Relaxed structures from a DFT study of these cases:
- bis(acetylacetonato)dicarbonylruthenium adsorbed on bare TiN(100)
- the reaction Ru(acac)2(CO)2 → C12H13O6Ru* + H* (by C-H scission, with the H going to the surface's N; Ru(acac)2(CO)2 = bis(acetylacetonato)dicarbonylruthenium) on bare TiN(100)
- the reaction Ru(acac)2(CO)2 → Ru(acac)(CO)2* + acac* (Ru(acac)2(CO)2 = bis(acetylacetonato)dicarbonylruthenium) on bare TiN(100)

They can include metastable forms and reference structures, such as a clean host or a free molecule. Learned potentials proposed many of the starting structures, and made any amorphous part.

A slab (C12H14N80O6RuTi80), relaxed in r2SCAN+rVV10 with the first 80 atoms held:
193
Lattice="13.3585 0 0 0 13.3585 0 0 0 30" pbc="T T F"
N 0 0 6
N 6.679 0 6
Ti 4.676 0.668 6
Ti 11.355 0.668 6
N 2.672 1.336 6
N 9.351 1.336 6
Ti 0.668 2.004 6
Ti 7.347 2.004 6
N 5.343 2.672 6
N 12.023 2.672 6
Ti 3.34 3.34 6
Ti 10.019 3.34 6
N 1.336 4.008 6
N 8.015 4.008 6
Ti 6.011 4.676 6
Ti 12.691 4.676 6
N 4.008 5.343 6
N 10.687 5.343 6
Ti 2.004 6.011 6
Ti 8.683 6.011 6
N 0 6.679 6
N 6.679 6.679 6
Ti 4.676 7.347 6
Ti 11.355 7.347 6
N 2.672 8.015 6
N 9.351 8.015 6
Ti 0.668 8.683 6
Ti 7.347 8.683 6
N 5.343 9.351 6
N 12.023 9.351 6
Ti 3.34 10.019 6
Ti 10.019 10.019 6
N 1.336 10.687 6
N 8.015 10.687 6
Ti 6.011 11.355 6
Ti 12.691 11.355 6
N 4.008 12.023 6
N 10.687 12.023 6
Ti 2.004 12.691 6
Ti 8.683 12.691 6
Ti 0 0 8.112
Ti 6.679 0 8.112
N 4.676 0.668 8.112
N 11.355 0.668 8.112
Ti 2.672 1.336 8.112
Ti 9.351 1.336 8.112
N 0.668 2.004 8.112
N 7.347 2.004 8.112
Ti 5.343 2.672 8.112
Ti 12.023 2.672 8.112
N 3.34 3.34 8.112
N 10.019 3.34 8.112
Ti 1.336 4.008 8.112
Ti 8.015 4.008 8.112
N 6.011 4.676 8.112
N 12.691 4.676 8.112
Ti 4.008 5.343 8.112
Ti 10.687 5.343 8.112
N 2.004 6.011 8.112
N 8.683 6.011 8.112
Ti 0 6.679 8.112
Ti 6.679 6.679 8.112
N 4.676 7.347 8.112
N 11.355 7.347 8.112
Ti 2.672 8.015 8.112
Ti 9.351 8.015 8.112
N 0.668 8.683 8.112
N 7.347 8.683 8.112
Ti 5.343 9.351 8.112
Ti 12.023 9.351 8.112
N 3.34 10.019 8.112
N 10.019 10.019 8.112
Ti 1.336 10.687 8.112
Ti 8.015 10.687 8.112
N 6.011 11.355 8.112
N 12.691 11.355 8.112
Ti 4.008 12.023 8.112
Ti 10.687 12.023 8.112
N 2.004 12.691 8.112
N 8.683 12.691 8.112
N 6.674 0.001 10.239
Ti 4.656 0.654 10.233
Ti 11.365 0.667 10.224
N 2.672 1.334 10.247
N 9.352 1.335 10.239
Ti 0.676 1.977 10.235
Ti 7.346 2.005 10.228
N 5.34 2.669 10.239
N 12.027 2.671 10.243
Ti 3.338 3.332 10.23
Ti 10.016 3.339 10.225
N 1.336 4.005 10.244
N 8.013 4.009 10.238
Ti 6.011 4.679 10.226
Ti 12.692 4.675 10.227
N 4.006 5.343 10.238
N 10.689 5.341 10.237
Ti 2.007 6.027 10.234
Ti 8.688 6.01 10.226
N 0.001 6.683 10.241
N 6.677 6.683 10.239
Ti 11.356 7.344 10.224
Ti 4.661 7.356 10.228
N 2.672 8.024 10.239
N 9.353 8.015 10.237
Ti 0.684 8.692 10.24
Ti 7.35 8.685 10.226
N 5.338 9.355 10.242
N 12.027 9.355 10.242
Ti 10.016 10.019 10.225
N 8.012 10.689 10.237
Ti 6 11.358 10.225
Ti 12.713 11.371 10.223
N 10.691 12.023 10.238
Ti 2.003 12.684 10.2
Ti 8.681 12.692 10.223
Ti 3.322 10.035 10.251
N 1.332 10.687 10.274
N 4.009 12.019 10.264
N 0.001 13.356 10.251
Ti 9.346 1.338 12.234
Ti 5.341 2.676 12.233
Ti 12.025 2.667 12.238
Ti 1.342 4.006 12.236
Ti 8.014 4.011 12.235
Ti 4.01 5.345 12.233
Ti 10.686 5.343 12.235
Ti 6.68 6.68 12.233
Ti 13.357 6.678 12.236
Ti 9.349 8.014 12.235
Ti 12.018 9.348 12.233
Ti 5.356 9.358 12.234
Ti 8.023 10.687 12.232
Ti 10.686 12.027 12.23
N 2.018 12.69 12.185
Ti 6.678 13.356 12.232
N 4.698 0.677 12.331
Ti 2.665 1.307 12.309
Ti 2.668 8.017 12.285
N 12.651 11.347 12.316
Ti 0.014 0.001 12.376
N 11.355 0.668 12.391
N 0.657 2.017 12.375
N 7.347 2.005 12.391
N 3.339 3.336 12.397
N 10.019 3.339 12.39
N 6.011 4.678 12.39
N 12.691 4.676 12.389
N 2.003 6.005 12.38
N 8.683 6.012 12.389
N 4.688 7.347 12.361
N 11.354 7.346 12.388
N 0.655 8.693 12.391
N 7.349 8.685 12.389
N 3.35 10.028 12.368
N 10.017 10.019 12.389
Ti 1.307 10.725 12.408
N 6.016 11.357 12.38
Ti 4.004 12.025 12.405
N 8.682 12.693 12.388
O 1.113 11.387 14.41
O 3.628 12.267 14.483
C 0.681 12.725 14.521
O 2.859 8.081 14.593
C 3.09 0.153 14.712
C 1.725 0.346 14.751
H 4.982 1.173 14.787
C 2.804 9.212 14.897
H 1.389 1.316 15.107
H 12.018 12.201 15.059
C 4.038 1.131 15.34
H 3.61 2.135 15.389
C 12.832 12.829 15.431
H 12.468 0.5 15.497
Ru 2.615 10.807 15.746
H 4.284 0.805 16.358
H 13.08 12.486 16.446
O 4.438 10.524 16.712
C 1.563 9.851 16.917
O 2.259 12.426 17.047
H 6.939 10.924 17.413
O 0.897 9.274 17.655
C 4.851 11.142 17.742
C 2.948 12.72 18.073
C 6.217 10.718 18.206
H 2.267 1.362 18.292
H 6.225 9.64 18.373
C 4.17 12.144 18.442
C 2.369 0.467 18.91
H 6.524 11.232 19.114
H 1.364 0.186 19.23
H 4.649 12.537 19.327
H 2.979 0.696 19.781

A slab (C12H14N80O6RuTi80), relaxed in r2SCAN+rVV10 with the first 80 atoms held:
193
Lattice="13.3585 0 0 0 13.3585 0 0 0 30" pbc="T T F"
N 0 0 6
N 6.679 0 6
Ti 4.676 0.668 6
Ti 11.355 0.668 6
N 2.672 1.336 6
N 9.351 1.336 6
Ti 0.668 2.004 6
Ti 7.347 2.004 6
N 5.343 2.672 6
N 12.023 2.672 6
Ti 3.34 3.34 6
Ti 10.019 3.34 6
N 1.336 4.008 6
N 8.015 4.008 6
Ti 6.011 4.676 6
Ti 12.691 4.676 6
N 4.008 5.343 6
N 10.687 5.343 6
Ti 2.004 6.011 6
Ti 8.683 6.011 6
N 0 6.679 6
N 6.679 6.679 6
Ti 4.676 7.347 6
Ti 11.355 7.347 6
N 2.672 8.015 6
N 9.351 8.015 6
Ti 0.668 8.683 6
Ti 7.347 8.683 6
N 5.343 9.351 6
N 12.023 9.351 6
Ti 3.34 10.019 6
Ti 10.019 10.019 6
N 1.336 10.687 6
N 8.015 10.687 6
Ti 6.011 11.355 6
Ti 12.691 11.355 6
N 4.008 12.023 6
N 10.687 12.023 6
Ti 2.004 12.691 6
Ti 8.683 12.691 6
Ti 0 0 8.112
Ti 6.679 0 8.112
N 4.676 0.668 8.112
N 11.355 0.668 8.112
Ti 2.672 1.336 8.112
Ti 9.351 1.336 8.112
N 0.668 2.004 8.112
N 7.347 2.004 8.112
Ti 5.343 2.672 8.112
Ti 12.023 2.672 8.112
N 3.34 3.34 8.112
N 10.019 3.34 8.112
Ti 1.336 4.008 8.112
Ti 8.015 4.008 8.112
N 6.011 4.676 8.112
N 12.691 4.676 8.112
Ti 4.008 5.343 8.112
Ti 10.687 5.343 8.112
N 2.004 6.011 8.112
N 8.683 6.011 8.112
Ti 0 6.679 8.112
Ti 6.679 6.679 8.112
N 4.676 7.347 8.112
N 11.355 7.347 8.112
Ti 2.672 8.015 8.112
Ti 9.351 8.015 8.112
N 0.668 8.683 8.112
N 7.347 8.683 8.112
Ti 5.343 9.351 8.112
Ti 12.023 9.351 8.112
N 3.34 10.019 8.112
N 10.019 10.019 8.112
Ti 1.336 10.687 8.112
Ti 8.015 10.687 8.112
N 6.011 11.355 8.112
N 12.691 11.355 8.112
Ti 4.008 12.023 8.112
Ti 10.687 12.023 8.112
N 2.004 12.691 8.112
N 8.683 12.691 8.112
N 0.002 0.001 10.238
N 6.679 0.004 10.239
Ti 4.678 0.68 10.23
Ti 11.354 0.66 10.224
N 2.672 1.34 10.239
N 9.35 1.338 10.237
Ti 0.672 2.02 10.226
Ti 7.338 2.006 10.234
N 12.026 2.674 10.238
Ti 10.021 3.336 10.224
Ti 3.338 3.363 10.23
N 8.013 4.008 10.238
Ti 6 4.68 10.234
Ti 12.717 4.689 10.22
N 10.689 5.342 10.235
Ti 2.003 6.009 10.242
Ti 8.668 6.016 10.227
N 6.676 6.679 10.236
Ti 4.668 7.333 10.229
Ti 11.373 7.341 10.223
N 9.355 8.014 10.236
Ti 0.679 8.66 10.241
Ti 7.342 8.675 10.222
N 12.026 9.347 10.238
N 5.34 9.35 10.237
Ti 3.331 10.008 10.235
Ti 10.016 10.021 10.224
N 1.335 10.678 10.237
N 8.013 10.688 10.236
Ti 12.695 11.347 10.229
Ti 6.012 11.362 10.223
N 4.008 12.023 10.237
N 10.688 12.02 10.237
Ti 2.004 12.684 10.227
Ti 8.685 12.696 10.224
N 5.34 2.677 10.253
N 1.34 4.008 10.263
N 4.004 5.347 10.252
N 0.003 6.678 10.266
N 2.674 8.009 10.267
Ti 6.681 0.003 12.238
Ti 2.667 1.336 12.23
Ti 9.352 1.336 12.234
Ti 12.021 2.67 12.228
Ti 8.015 4.005 12.232
Ti 10.676 5.34 12.22
Ti 9.347 8.019 12.226
Ti 12.019 9.347 12.23
Ti 5.347 9.358 12.226
Ti 1.34 10.683 12.238
Ti 8.015 10.688 12.231
Ti 4.01 12.031 12.229
Ti 10.686 12.021 12.234
Ti 13.356 13.351 12.229
Ti 5.338 2.664 12.297
N 3.339 3.328 12.324
N 6.026 4.67 12.333
N 12.67 4.659 12.313
N 2.004 6.014 12.321
Ti 6.704 6.692 12.285
N 4.686 7.377 12.307
Ti 2.677 8.005 12.343
N 4.673 0.663 12.385
N 11.355 0.665 12.389
N 0.659 1.985 12.36
N 7.353 2.004 12.391
N 10.021 3.338 12.384
Ti 1.345 4.018 12.388
Ti 4.021 5.352 12.351
N 8.693 6.01 12.381
Ti 0.008 6.678 12.399
N 11.333 7.35 12.35
N 0.664 8.688 12.373
N 7.351 8.697 12.373
N 3.349 10.026 12.38
N 10.019 10.018 12.389
N 6.013 11.36 12.386
N 12.689 11.351 12.393
N 2.003 12.69 12.393
N 8.684 12.691 12.388
O 1.291 4.023 14.411
O 13.254 6.528 14.409
O 6.451 6.627 14.564
O 5.019 2.98 14.747
C 5.347 6.221 14.716
O 2.788 7.586 14.729
H 0.932 9.702 14.702
H 2.65 10.148 14.792
C 4.471 3.992 14.986
Ru 3.714 5.633 15.083
H 10.816 7.153 15.172
C 0.447 3.765 15.329
C 12.555 5.932 15.285
C 1.828 9.682 15.338
H 0.804 1.668 15.376
C 2.15 8.246 15.639
C 12.743 4.603 15.696
C 11.485 6.759 15.944
C 0.686 2.492 16.086
H 1.612 10.244 16.245
H 11.956 7.624 16.421
H 12.093 4.244 16.484
H 1.634 2.593 16.623
O 2.324 5.451 16.66
H 10.906 6.206 16.681
H 13.252 2.26 16.796
C 1.708 7.736 16.854
C 1.748 6.394 17.272
H 1.204 8.433 17.511
H 0.61 5.039 18.454
C 1.077 6.017 18.565
H 0.339 6.75 18.884
H 1.84 5.931 19.344

A slab (C12H14N80O6RuTi80), relaxed in r2SCAN+rVV10 with the first 80 atoms held:
193
Lattice="13.3585 0 0 0 13.3585 0 0 0 30" pbc="T T F"
N 0 0 6
N 6.679 0 6
Ti 4.676 0.668 6
Ti 11.355 0.668 6
N 2.672 1.336 6
N 9.351 1.336 6
Ti 0.668 2.004 6
Ti 7.347 2.004 6
N 5.343 2.672 6
N 12.023 2.672 6
Ti 3.34 3.34 6
Ti 10.019 3.34 6
N 1.336 4.008 6
N 8.015 4.008 6
Ti 6.011 4.676 6
Ti 12.691 4.676 6
N 4.008 5.343 6
N 10.687 5.343 6
Ti 2.004 6.011 6
Ti 8.683 6.011 6
N 0 6.679 6
N 6.679 6.679 6
Ti 4.676 7.347 6
Ti 11.355 7.347 6
N 2.672 8.015 6
N 9.351 8.015 6
Ti 0.668 8.683 6
Ti 7.347 8.683 6
N 5.343 9.351 6
N 12.023 9.351 6
Ti 3.34 10.019 6
Ti 10.019 10.019 6
N 1.336 10.687 6
N 8.015 10.687 6
Ti 6.011 11.355 6
Ti 12.691 11.355 6
N 4.008 12.023 6
N 10.687 12.023 6
Ti 2.004 12.691 6
Ti 8.683 12.691 6
Ti 0 0 8.112
Ti 6.679 0 8.112
N 4.676 0.668 8.112
N 11.355 0.668 8.112
Ti 2.672 1.336 8.112
Ti 9.351 1.336 8.112
N 0.668 2.004 8.112
N 7.347 2.004 8.112
Ti 5.343 2.672 8.112
Ti 12.023 2.672 8.112
N 3.34 3.34 8.112
N 10.019 3.34 8.112
Ti 1.336 4.008 8.112
Ti 8.015 4.008 8.112
N 6.011 4.676 8.112
N 12.691 4.676 8.112
Ti 4.008 5.343 8.112
Ti 10.687 5.343 8.112
N 2.004 6.011 8.112
N 8.683 6.011 8.112
Ti 0 6.679 8.112
Ti 6.679 6.679 8.112
N 4.676 7.347 8.112
N 11.355 7.347 8.112
Ti 2.672 8.015 8.112
Ti 9.351 8.015 8.112
N 0.668 8.683 8.112
N 7.347 8.683 8.112
Ti 5.343 9.351 8.112
Ti 12.023 9.351 8.112
N 3.34 10.019 8.112
N 10.019 10.019 8.112
Ti 1.336 10.687 8.112
Ti 8.015 10.687 8.112
N 6.011 11.355 8.112
N 12.691 11.355 8.112
Ti 4.008 12.023 8.112
Ti 10.687 12.023 8.112
N 2.004 12.691 8.112
N 8.683 12.691 8.112
N -0.001 0.001 10.235
N 6.681 -0.001 10.238
Ti 4.675 0.667 10.213
Ti 11.359 0.664 10.22
N 2.667 1.329 10.232
N 9.348 1.343 10.246
Ti 0.668 2.002 10.211
Ti 7.335 2.036 10.237
N 12.015 2.673 10.238
Ti 3.361 3.332 10.224
Ti 9.992 3.362 10.249
N 1.335 4.006 10.235
Ti 6.036 4.674 10.222
Ti 12.677 4.677 10.215
N 10.685 5.346 10.242
Ti 2.007 6.01 10.231
Ti 8.67 5.995 10.234
N 0.001 6.679 10.237
Ti 4.693 7.343 10.241
Ti 11.355 7.334 10.221
N 2.671 8.013 10.236
N 9.353 8.018 10.234
Ti 0.663 8.69 10.22
Ti 7.332 8.663 10.239
N 12.022 9.348 10.235
N 5.342 9.35 10.229
Ti 3.343 10.012 10.225
Ti 10.029 10.031 10.215
N 1.337 10.686 10.236
N 8.016 10.683 10.231
Ti 6.009 11.344 10.216
Ti 12.689 11.357 10.221
N 4.005 12.018 10.234
N 10.687 12.028 10.233
Ti 1.997 12.684 10.223
Ti 8.685 12.693 10.213
N 5.343 2.674 10.265
N 8.013 4.014 10.259
N 4.016 5.339 10.252
N 6.679 6.67 10.268
Ti 13.357 0.003 12.231
Ti 2.639 1.326 12.226
Ti 9.35 1.32 12.235
Ti 12.008 2.674 12.232
Ti 1.319 3.989 12.225
Ti 3.913 5.378 12.245
Ti 0.01 6.677 12.234
Ti 2.663 8.026 12.228
Ti 9.375 8.028 12.219
Ti 12.023 9.349 12.229
Ti 5.33 9.363 12.241
Ti 1.338 10.686 12.232
Ti 8.022 10.681 12.22
Ti 4.006 12.029 12.228
Ti 10.686 12.026 12.23
Ti 6.701 13.34 12.227
N 7.362 1.976 12.333
Ti 5.262 2.514 12.344
N 3.309 3.335 12.349
Ti 10.726 5.36 12.302
N 8.694 6.066 12.292
N 4.658 0.634 12.393
N 11.357 0.662 12.385
N 0.66 1.998 12.381
N 10.047 3.312 12.36
Ti 8.117 4.026 12.381
N 12.699 4.673 12.373
N 1.993 6.012 12.401
Ti 6.703 6.796 12.352
N 4.657 7.352 12.376
N 11.366 7.363 12.374
N 0.666 8.69 12.385
N 7.368 8.719 12.378
N 3.331 10.021 12.388
N 10.03 10.029 12.381
N 6.013 11.355 12.383
N 12.69 11.355 12.383
N 1.992 12.682 12.386
N 8.686 12.688 12.384
N 5.995 4.726 12.624
C 6.287 4.119 13.848
O 5.537 3.119 14.216
O 10.366 5.232 14.523
H 6.365 9.559 14.538
C 9.204 4.966 14.556
O 6.873 6.743 14.621
H 4.975 8.431 14.613
Ru 7.518 4.831 15.25
C 5.839 8.824 15.16
C 6.754 7.681 15.509
O 7.906 2.97 15.954
H 5.489 9.338 16.052
H 7.398 0.33 16.186
O 5.782 4.987 16.363
C 7.382 7.732 16.745
C 7.15 2.355 16.769
H 3.264 4.395 17.029
C 7.598 0.95 17.066
C 5.357 4.063 17.127
O 8.38 5.582 17.059
H 8.675 0.936 17.235
H 7.209 8.644 17.301
C 5.976 2.833 17.364
C 8.172 6.766 17.42
C 4.044 4.364 17.794
H 7.079 0.522 17.921
H 5.471 2.16 18.042
H 4.086 5.354 18.25
H 3.776 3.623 18.543
C 8.766 7.161 18.746
H 8.914 8.236 18.831
H 9.709 6.637 18.89
H 8.087 6.844 19.543

A slab (C12H14N80O6RuTi80), relaxed in r2SCAN+rVV10 with the first 80 atoms held:
193
Lattice="13.3585 0 0 0 13.3585 0 0 0 30" pbc="T T F"
N 0 0 6
N 6.679 0 6
Ti 4.676 0.668 6
Ti 11.355 0.668 6
N 2.672 1.336 6
N 9.351 1.336 6
Ti 0.668 2.004 6
Ti 7.347 2.004 6
N 5.343 2.672 6
N 12.023 2.672 6
Ti 3.34 3.34 6
Ti 10.019 3.34 6
N 1.336 4.008 6
N 8.015 4.008 6
Ti 6.011 4.676 6
Ti 12.691 4.676 6
N 4.008 5.343 6
N 10.687 5.343 6
Ti 2.004 6.011 6
Ti 8.683 6.011 6
N 0 6.679 6
N 6.679 6.679 6
Ti 4.676 7.347 6
Ti 11.355 7.347 6
N 2.672 8.015 6
N 9.351 8.015 6
Ti 0.668 8.683 6
Ti 7.347 8.683 6
N 5.343 9.351 6
N 12.023 9.351 6
Ti 3.34 10.019 6
Ti 10.019 10.019 6
N 1.336 10.687 6
N 8.015 10.687 6
Ti 6.011 11.355 6
Ti 12.691 11.355 6
N 4.008 12.023 6
N 10.687 12.023 6
Ti 2.004 12.691 6
Ti 8.683 12.691 6
Ti 0 0 8.112
Ti 6.679 0 8.112
N 4.676 0.668 8.112
N 11.355 0.668 8.112
Ti 2.672 1.336 8.112
Ti 9.351 1.336 8.112
N 0.668 2.004 8.112
N 7.347 2.004 8.112
Ti 5.343 2.672 8.112
Ti 12.023 2.672 8.112
N 3.34 3.34 8.112
N 10.019 3.34 8.112
Ti 1.336 4.008 8.112
Ti 8.015 4.008 8.112
N 6.011 4.676 8.112
N 12.691 4.676 8.112
Ti 4.008 5.343 8.112
Ti 10.687 5.343 8.112
N 2.004 6.011 8.112
N 8.683 6.011 8.112
Ti 0 6.679 8.112
Ti 6.679 6.679 8.112
N 4.676 7.347 8.112
N 11.355 7.347 8.112
Ti 2.672 8.015 8.112
Ti 9.351 8.015 8.112
N 0.668 8.683 8.112
N 7.347 8.683 8.112
Ti 5.343 9.351 8.112
Ti 12.023 9.351 8.112
N 3.34 10.019 8.112
N 10.019 10.019 8.112
Ti 1.336 10.687 8.112
Ti 8.015 10.687 8.112
N 6.011 11.355 8.112
N 12.691 11.355 8.112
Ti 4.008 12.023 8.112
Ti 10.687 12.023 8.112
N 2.004 12.691 8.112
N 8.683 12.691 8.112
Ti 4.671 0.654 10.227
Ti 11.349 0.67 10.224
N 2.673 1.34 10.236
N 9.349 1.335 10.237
Ti 0.665 2.001 10.224
Ti 7.351 2.007 10.224
N 5.345 2.674 10.235
N 12.025 2.673 10.237
Ti 10.027 3.339 10.224
Ti 3.346 3.358 10.223
N 1.34 4.011 10.238
N 8.013 4.011 10.238
Ti 5.998 4.701 10.22
Ti 12.698 4.68 10.229
N 10.685 5.346 10.238
Ti 2.026 6.022 10.241
Ti 8.667 6.015 10.227
N 0.008 6.679 10.237
Ti 4.678 7.347 10.242
Ti 11.362 7.347 10.227
N 9.346 8.015 10.239
Ti 0.68 8.674 10.235
Ti 7.324 8.681 10.23
N 12.022 9.351 10.237
Ti 3.354 10.011 10.229
Ti 10.007 10.021 10.23
N 1.337 10.684 10.237
Ti 6.007 11.344 10.233
Ti 12.683 11.356 10.223
N 4.008 12.019 10.236
N 10.683 12.022 10.239
Ti 2.012 12.686 10.223
Ti 8.681 12.682 10.234
N -0.001 13.357 10.236
N 6.679 13.357 10.238
N 4.008 5.347 10.266
N 6.679 6.683 10.263
N 2.678 8.018 10.267
N 5.34 9.348 10.251
N 8.01 10.683 10.252
Ti 6.682 0 12.232
Ti 13.357 0 12.231
Ti 2.668 1.332 12.226
Ti 9.351 1.337 12.234
Ti 5.347 2.662 12.22
Ti 12.024 2.671 12.234
Ti 1.34 4.004 12.23
Ti 8.017 4.005 12.228
Ti 10.694 5.341 12.23
Ti 0.003 6.684 12.238
Ti 9.351 8.01 12.23
Ti 12.015 9.354 12.229
Ti 1.329 10.691 12.226
Ti 10.684 12.025 12.237
N 6.028 4.655 12.314
N 4.673 7.347 12.319
Ti 2.681 8.02 12.345
N 7.359 8.682 12.324
N 3.309 10.03 12.306
Ti 8.023 10.682 12.295
N 6.018 11.369 12.334
Ti 3.996 12.048 12.285
N 4.677 0.678 12.381
N 11.355 0.669 12.388
N 0.669 2.004 12.389
N 7.349 2.006 12.384
N 3.337 3.318 12.351
N 10.022 3.34 12.39
N 12.694 4.674 12.393
Ti 4.008 5.353 12.397
N 1.998 6.007 12.371
N 8.701 6.003 12.362
Ti 6.67 6.687 12.387
N 11.355 7.347 12.393
N 0.661 8.693 12.379
Ti 5.336 9.365 12.351
N 10.024 10.016 12.385
N 12.685 11.357 12.386
N 1.99 12.695 12.374
N 8.683 12.697 12.391
O 4.152 5.245 14.408
O 6.656 6.634 14.413
O 4.06 11.786 14.567
H 0.971 6.278 14.704
O 3.095 8.124 14.717
C 4.464 10.682 14.716
H 0.529 7.997 14.78
O 7.706 10.355 14.756
C 6.694 9.804 14.984
Ru 5.052 9.047 15.073
H 3.465 2.849 15.176
C 4.744 4.545 15.286
C 6.914 5.788 15.329
C 0.993 7.178 15.333
H 9.013 6.126 15.364
C 2.429 7.5 15.634
C 6.072 4.729 15.699
C 3.908 3.484 15.949
C 8.192 6.019 16.08
H 0.43 6.97 16.241
H 3.078 3.969 16.471
H 6.429 4.079 16.488
H 8.103 6.97 16.613
H 4.469 2.869 16.651
O 5.224 7.664 16.663
H 8.419 5.227 16.792
C 2.932 7.076 16.857
C 4.275 7.101 17.275
H 2.231 6.586 17.52
H 4.547 5.3 18.4
C 4.629 6.379 18.549
H 5.651 6.617 18.838
H 3.942 6.65 19.352

A slab (C12H14N80O6RuTi80), relaxed in r2SCAN+rVV10 with the first 80 atoms held:
193
Lattice="13.3585 0 0 0 13.3585 0 0 0 30" pbc="T T F"
N 0 0 6
N 6.679 0 6
Ti 4.676 0.668 6
Ti 11.355 0.668 6
N 2.672 1.336 6
N 9.351 1.336 6
Ti 0.668 2.004 6
Ti 7.347 2.004 6
N 5.343 2.672 6
N 12.023 2.672 6
Ti 3.34 3.34 6
Ti 10.019 3.34 6
N 1.336 4.008 6
N 8.015 4.008 6
Ti 6.011 4.676 6
Ti 12.691 4.676 6
N 4.008 5.343 6
N 10.687 5.343 6
Ti 2.004 6.011 6
Ti 8.683 6.011 6
N 0 6.679 6
N 6.679 6.679 6
Ti 4.676 7.347 6
Ti 11.355 7.347 6
N 2.672 8.015 6
N 9.351 8.015 6
Ti 0.668 8.683 6
Ti 7.347 8.683 6
N 5.343 9.351 6
N 12.023 9.351 6
Ti 3.34 10.019 6
Ti 10.019 10.019 6
N 1.336 10.687 6
N 8.015 10.687 6
Ti 6.011 11.355 6
Ti 12.691 11.355 6
N 4.008 12.023 6
N 10.687 12.023 6
Ti 2.004 12.691 6
Ti 8.683 12.691 6
Ti 0 0 8.112
Ti 6.679 0 8.112
N 4.676 0.668 8.112
N 11.355 0.668 8.112
Ti 2.672 1.336 8.112
Ti 9.351 1.336 8.112
N 0.668 2.004 8.112
N 7.347 2.004 8.112
Ti 5.343 2.672 8.112
Ti 12.023 2.672 8.112
N 3.34 3.34 8.112
N 10.019 3.34 8.112
Ti 1.336 4.008 8.112
Ti 8.015 4.008 8.112
N 6.011 4.676 8.112
N 12.691 4.676 8.112
Ti 4.008 5.343 8.112
Ti 10.687 5.343 8.112
N 2.004 6.011 8.112
N 8.683 6.011 8.112
Ti 0 6.679 8.112
Ti 6.679 6.679 8.112
N 4.676 7.347 8.112
N 11.355 7.347 8.112
Ti 2.672 8.015 8.112
Ti 9.351 8.015 8.112
N 0.668 8.683 8.112
N 7.347 8.683 8.112
Ti 5.343 9.351 8.112
Ti 12.023 9.351 8.112
N 3.34 10.019 8.112
N 10.019 10.019 8.112
Ti 1.336 10.687 8.112
Ti 8.015 10.687 8.112
N 6.011 11.355 8.112
N 12.691 11.355 8.112
Ti 4.008 12.023 8.112
Ti 10.687 12.023 8.112
N 2.004 12.691 8.112
N 8.683 12.691 8.112
N 6.686 -0.001 10.242
N 13.357 0.007 10.23
Ti 11.337 0.639 10.215
Ti 4.681 0.676 10.222
N 2.675 1.339 10.233
Ti 0.669 2.006 10.228
Ti 7.367 2.002 10.234
N 5.349 2.669 10.235
N 12.021 2.676 10.232
Ti 10.012 3.326 10.223
Ti 3.344 3.35 10.218
N 1.336 4.014 10.235
N 8.017 4.002 10.237
Ti 6.013 4.664 10.222
Ti 12.692 4.692 10.217
N 4.008 5.347 10.235
N 10.684 5.345 10.228
Ti 1.999 6.017 10.222
Ti 8.676 6 10.218
N 0.002 6.689 10.227
N 6.68 6.68 10.233
Ti 4.68 7.346 10.226
Ti 11.366 7.367 10.227
N 2.67 8.017 10.24
N 9.345 8.016 10.24
Ti 7.341 8.706 10.219
N 5.343 9.35 10.225
Ti 3.347 10.018 10.22
Ti 10.025 10.041 10.232
Ti 6.031 11.344 10.216
N 4.015 12.026 10.232
Ti 1.993 12.677 10.216
Ti 8.693 12.671 10.228
N 9.351 1.327 10.259
Ti 0.652 8.707 10.251
N 12.016 9.356 10.277
N 1.338 10.69 10.281
N 8.015 10.684 10.27
Ti 12.678 11.363 10.264
N 10.689 12.014 10.28
Ti 6.691 0.005 12.234
Ti 0.017 0.139 12.247
Ti 2.694 1.351 12.223
Ti 5.347 2.67 12.232
Ti 12.013 2.719 12.219
Ti 1.337 4.004 12.232
Ti 8.022 3.997 12.237
Ti 4.002 5.343 12.232
Ti 10.68 5.349 12.216
Ti 0.013 6.663 12.242
Ti 6.678 6.664 12.221
Ti 2.675 7.996 12.233
Ti 9.317 8.007 12.225
Ti 5.328 9.347 12.235
Ti 4.019 12.057 12.216
N 11.385 0.704 12.255
Ti 9.377 1.347 12.333
N 7.332 8.648 12.334
N 9.992 9.992 12.345
N 5.985 11.367 12.326
N 2.033 12.728 12.315
N 4.68 0.674 12.385
N 0.676 2.034 12.4
N 7.347 2.006 12.39
N 3.349 3.347 12.385
N 10.024 3.347 12.377
N 6.012 4.671 12.382
N 12.689 4.682 12.38
N 2.011 6.012 12.388
N 8.671 6.003 12.384
N 4.678 7.333 12.384
N 11.331 7.325 12.356
N 0.672 8.679 12.37
Ti 11.964 9.222 12.399
N 3.355 10.019 12.409
Ti 1.47 10.643 12.374
N 12.7 11.396 12.372
N 8.662 12.684 12.356
Ti 7.963 10.66 12.455
Ti 10.564 11.982 12.483
C 12.926 11.634 13.746
O 0.701 11.155 14.181
O 7.788 10.566 14.408
O 9.899 0.997 14.538
H 0.381 7.105 14.507
H 11.978 6.751 14.576
H 5.847 8.625 14.563
O 11.93 9.352 14.567
C 10.542 13.341 14.62
H 5.19 10.279 14.729
Ru 11.325 11.779 14.932
C 12.82 7.18 15.114
C 5.807 9.512 15.211
C 12.57 8.636 15.435
C 7.202 10.046 15.42
H 13.01 6.599 16.014
H 5.324 9.215 16.14
O 9.709 11.158 16.13
C 13.067 9.066 16.651
C 7.793 9.95 16.669
O 12.5 11.368 16.698
C 9.087 10.466 16.956
H 0.209 8.313 17.247
C 13.06 10.374 17.198
H 7.242 9.458 17.459
H 10.503 9.417 18.136
C 9.723 10.168 18.29
H 1.481 10.306 18.401
C 0.427 10.572 18.507
H 10.212 11.066 18.668
H 0.343 11.609 18.82
H 9.01 9.787 19.02
H 0.006 9.921 19.277
